Crystal, System, Theory, Remark, "per-molecule reaction energy ΔE_r (from the uncoated surface and gaseous reactant, ΔE_r < 0 favorable) [eV]"
clean wurtzite ZnO(10-10) slab, "ordered monolayer of the thiol C11H24S (R-SH → RS* + H*, R = undecyl, H* on a surface anion), molecular coverage 3.98 nm⁻², 2 per periodic cell", optB88-vdW on rev-vdW-DF2 geometries, not checked against measurements, -3.11